Calculated properties

Sc6SiGeS4 (space group Pmmn), 2 + 2 superlattice
functional: r2SCAN
atomic volume: 18.8 Å^3/atom

AgPN2 (space group I-42d)
functional: HSE06
hole conductivity effective mass (directional harmonic mean): 1.147 m_e

SrCaMg2Cu4 (space group P4/mmm), superlattice with 1/1 periodicity
functional: r2SCAN
ρ: 4.538 g/cc
mean NN distance: 2.740 Å
cell parameter a: 3.434 Å
c lattice constant: 13.35 Å
avg. distance from Ca to its 14 NNs: 3.225 Å
avg. distance from Sr to its 14 NNs: 3.345 Å

Mn2Co4SiGe (space group P4/mmm), 1 + 1 superlattice
functional: r2SCAN
ΔEf: -0.40 eV atom⁻¹

U2AsPS2 (space group P4/nmm), 2 + 2 superlattice
functional: HSE06
calculated VBM–CBM gap: 0.00 eV

TiZnGa (space group P6_3/mmc)
functional: HSE06
elastic constant C33: 222.7 GPa
elastic constant C44: 90.30 GPa
νH: 0.217
longitudinal sound velocity vl (polycrystalline): 5.926 km/s
polycrystalline shear wave velocity: 3.564 km/s
Debye temperature from elastic constants: 473.9 K

NbCu2Al (space group P4/mmm)
functional: RPA@PBEsol
remark: doubtful: it includes the strain energy of another functional's geometry
ΔEf: -0.13 eV atom⁻¹

CsBiS2 (space group R3m)
functional: RPA@r2SCAN
ΔEf: -0.96 eV atom⁻¹

Sr2SiGeO6 (space group P4/mmm), superlattice with 1/1 periodicity
functional: r2SCAN
calculated VBM–CBM gap: 1.88 eV

GaAlSeS, nanosheet, parallel bilayer, Se-on-S stacking
functional: HSE06+D3
remark: doubtful
E_vac − E_CBM: 3.21 eV

NbWB4 (space group R-3m), superlattice with 2/2 periodicity
functional: r2SCAN
ΔEf: -0.51 eV atom⁻¹

Sc2AuCd (space group P4/mmm)
functional: r2SCAN
ρ: 8.079 g/cc
mean NN distance: 2.960 Å
cell parameter a: 3.462 Å
c lattice constant: 6.849 Å
avg. distance from Cd to its 14 NNs: 3.218 Å

Pd2AuZn (space group P4/mmm)
functional: r2SCAN+rVV10
remark: doubtful: it includes the strain energy of another functional's geometry
ΔEf: -0.35 eV atom⁻¹

MoIr2Ga (space group P4/mmm)
functional: LDA+SOC
calculated VBM–CBM gap: 0.00 eV

BaPt2CuAgAu (space group Cccm), superlattice with 1/1 periodicity
functional: PBEsol
ΔEf: -0.31 eV atom⁻¹

MoNi3Cu4 (space group P-4m2)
functional: r2SCAN
atomic volume: 11.6 Å^3/atom

WCo4Pt (space group F-43m)
functional: MVS
magnetization M: 1.04 Bohr magnetons per atom

L12 Ni3Sn (space group Pm-3m)
functional: PBEsol+DMFT
highest long-lived on-site d-electron moment in the paramagnetic (PM) phase: 0.095 μB
largest equal-time local magnetic moment of any d shell: 0.986 μB
effective mass enhancement: 1.624

Ca4LaLuGe2N2 (space group P4/mmm), superlattice with 1/1 periodicity
functional: BLYP
ΔEf: -0.98 eV atom⁻¹

Ti3Nb3Si2 (space group P21/m), 2 + 2 superlattice
functional: PBEsol
reflectivity R(λ = 589 nm): 56.34 %
RI at 589 nm: 3.585
optical extinction coefficient at a wavelength of 589 nm: 3.438
RI at 193 nm: 1.574
optical extinction coefficient at a wavelength of 193 nm: 2.360

Sc6Ru4FeCo (space group Pmmm), superlattice with 1/1 periodicity
functional: HISS
calculated VBM–CBM gap: 0.00 eV

VPd2 (space group Immm)
functional: rSCAN
remark: doubtful: it includes the strain energy of another functional's geometry
ΔEf: -0.28 eV atom⁻¹

HgSnSe (space group Cmme)
functional: PBEsol+D3(BJ)
DOS within ~0.4 eV of EF: 0.173 states/eV per atom

In2Se (diindium selenide) (space group R-3m)
functional: BEEF-vdW
DOS within ~0.4 eV of EF: 0.325 states/eV per atom